Calculated properties

When the removal of one surface atom as SiBr2(g) on initially bare Si(100), with buckled dimers (p(2×2)), after adsorbing 6.8 HBr per nm² (1.18 nm² cell) is calculated with rev-vdW-DF2//r²SCAN+rVV10 (remark: not checked against measurements; a rebuilt layer, which a real surface needn't reach; an upper bound), the removal energy (at the easiest site found, with any ligands taken from the surface) is 1.62 eV.